When a sheet of CdSn5O6 is calculated with GGA-PBEsol (remark: doubtful), the conduction band minimum below the vacuum level is 3.25 eV.
When a sheet of Sn$_3$PbO$_4$ (+0.8% uniaxial strain in its plane, at right angles to a shortest lattice vector) is calculated with GGA-PBEsol (remark: doubtful), the conduction band minimum below the vacuum level is 2.75 eV.